DFT results

the study of a defect (r2SCAN+rVV10, against HSE06's band edges) run on VCuCs2Se4 (space group #70), Ba dopant on a Cs site finished: E_f(defect) at E_F = (E_V + E_C)/2 for the most favorable chemical potentials = 0.55 eV